DFT results

- W3MoSe4Te4 in P3m1, -2% biaxial strain in the (0001) plane: rev-vdW-DF2 energy relative to the unstrained cell 11.65 meV/atom, mean in-plane stress, positive in tension -4.007 GPa
- GaAlO3 in R32, +1.5% biaxial strain in the (0001) plane: LDA energy relative to the unstrained cell 6.784 meV/atom, mean in-plane stress, positive in tension 7.870 GPa
- CoNiSi4 in R-3m, +1% biaxial strain in the (10-10) plane, other dimensions held: GFN1-xTB (tight binding) energy relative to the unstrained cell 2.506 meV/atom, mean in-plane stress, positive in tension 2.594 GPa
- L12 PtAu3 in Pm-3m, -1% uniaxial strain along [111]: GGA-PBEsol energy relative to the unstrained cell 0.681 meV/atom, uniaxial stress, positive in tension -1.193 GPa
- In₂Sb₂Se₃Te₃ in Imm2, no. 44, -2% [001] uniaxial strain: r²SCAN energy relative to the unstrained cell 1.349 meV/atom, uniaxial stress, positive in tension -0.736 GPa
- ScPb₂NbO₆ in Pmm2, no. 25, +0.8% [010] uniaxial strain: TPSS energy relative to the unstrained cell 0.421 meV/atom, uniaxial stress, positive in tension 1.441 GPa
- Tl₂SnCl₆ in Fm3̄m, no. 225, -3.6% biaxial (001) strain at constant perpendicular cell length: GGA-PBEsol energy relative to the unstrained cell 10.54 meV/atom, mean in-plane stress, positive in tension -1.994 GPa
- YScIn2N4 in Pmmm, +3% uniaxial strain along [001]: PET-MAD-S 1.6 (machine-learned potential) energy relative to the unstrained cell 10.80 meV/atom, uniaxial stress, positive in tension 8.812 GPa
- SnGe9 in Imm2, -2% biaxial strain in the (100) plane: r²SCAN energy relative to the unstrained cell 10.30 meV/atom, mean in-plane stress, positive in tension -3.352 GPa
- HgZn7Se4S4 in Pm, +1% biaxial strain in the (001) plane: PET-MAD-S 1.6 (machine-learned potential) energy relative to the unstrained cell 1.719 meV/atom, mean in-plane stress, positive in tension 1.240 GPa
- WMoS₃Se in P3m1, no. 156, (0001)-plane biaxial strain: -1.6%: LDA energy relative to the unstrained cell 8.909 meV/atom, mean in-plane stress, positive in tension -4.946 GPa
- cubic GaN, (001)-plane biaxial strain: -1.2%: GFN1-xTB (tight binding) energy relative to the unstrained cell 1.758 meV/atom, mean in-plane stress, positive in tension -1.831 GPa
- BiSbSe₃ in Cc, no. 9, (100)-plane biaxial strain: -1%: WC energy relative to the unstrained cell 1.328 meV/atom, mean in-plane stress, positive in tension -0.830 GPa
- Cd2SSe in R3m, +5.4% shear strain between [11-20] and [0001]: SevenNet-l3i5 (machine-learned potential) energy relative to the unstrained cell 3.363 meV/atom, shear stress 0.703 GPa
- CuZr in Cm, -3% biaxial strain in the (010) plane: MACE-MPA-0 (machine-learned potential) energy relative to the unstrained cell 12.36 meV/atom, mean in-plane stress, positive in tension -3.940 GPa
- α-Bi₂SeO₅, uniaxial ε_[001] = +1.5%, ε⊥ = 0: SevenNet-l3i5+D3(BJ) (machine-learned potential) energy relative to the unstrained cell 1.256 meV/atom, uniaxial stress, positive in tension 1.663 GPa
- Mg₂GeO₄ in P3̄m1, no. 164, +1% biaxial (0001) strain at constant perpendicular cell length: rigid-ion Morse (force field) energy relative to the unstrained cell 1.555 meV/atom, mean in-plane stress, positive in tension 2.114 GPa
- WS2 in P63/mmc, -1% biaxial strain in the (0001) plane: PBE+D3(BJ) energy relative to the unstrained cell 3.525 meV/atom, mean in-plane stress, positive in tension -3.151 GPa
- Fe2O3 in R-3c, +1% uniaxial strain along [1-100]: CHGNet 0.3.0 (machine-learned potential) energy relative to the unstrained cell 0.459 meV/atom, uniaxial stress, positive in tension 1.362 GPa
- GeSb₂Se₂Te₂, 2D slab, uniaxial Δa/a0 = +1.5%, with a the shortest lattice vector: LDA energy relative to the unstrained cell 1.232 meV/atom, uniaxial stress, positive in tension 1.312 N/m
- HfZr2Nb2N5 in R3m, +1% uniaxial strain along [0001]: MACE-MPA-0 (machine-learned potential) energy relative to the unstrained cell 0.807 meV/atom, uniaxial stress, positive in tension 2.245 GPa
- SiGe in Pmma, no. 51, strained +1.8% in shear between [010] and [100]: Tersoff (force field) energy relative to the unstrained cell 0.891 meV/atom, shear stress 0.745 GPa
- PtNiAl₃ in P3m1, no. 156, (0001)-plane biaxial strain: +2%: MACE-MPA-0 (machine-learned potential) energy relative to the unstrained cell 9.506 meV/atom, mean in-plane stress, positive in tension 4.927 GPa
- BaSrTi₂O₆ in P4/mmm, no. 123, +1.6% [001] uniaxial strain: AM05 energy relative to the unstrained cell 2.577 meV/atom, uniaxial stress, positive in tension 4.185 GPa
- MgZn₂O₃ in Cm, no. 8, (001)-plane biaxial strain: -2%: PET-OMat-S (machine-learned potential) energy relative to the unstrained cell 6.263 meV/atom, mean in-plane stress, positive in tension -4.201 GPa
- ZrMoCN in P3m1, no. 156, strained +3.38% in shear between [112̄0] and [11̄00]: SevenNet-l3i5 (machine-learned potential) energy relative to the unstrained cell 3.588 meV/atom, shear stress 2.866 GPa
- RuPd₂NiSi₄ in Pm, no. 6, -2.4% [100] uniaxial strain: MACE-MPA-0 (machine-learned potential) energy relative to the unstrained cell 5.338 meV/atom, uniaxial stress, positive in tension -5.190 GPa
- CsSnBr₂I in Amm2, no. 38, -2% [001] uniaxial strain: GGA-PBEsol energy relative to the unstrained cell 1.166 meV/atom, uniaxial stress, positive in tension -0.451 GPa
- Ge₃Si₃N₈ in Imm2, no. 44, -4.5% [100] uniaxial strain: GGA-PBE (remark: doubtful) energy relative to the unstrained cell 30.72 meV/atom
- SiC in Amm2, no. 38, (001)-plane biaxial strain: +3%: non-SCC DFTB (tight binding) energy relative to the unstrained cell 23.34 meV/atom, mean in-plane stress, positive in tension 10.30 GPa
- SnSi₆C₇ in R3m, no. 160, +2.4% [0001] uniaxial strain: PET-MAD-S 1.6+D3(BJ) (machine-learned potential) energy relative to the unstrained cell 9.083 meV/atom, uniaxial stress, positive in tension 10.88 GPa
- rutile-type SiO₂, -3% [100] uniaxial strain: non-SCC DFTB (tight binding) energy relative to the unstrained cell 6.619 meV/atom, uniaxial stress, positive in tension -9.466 GPa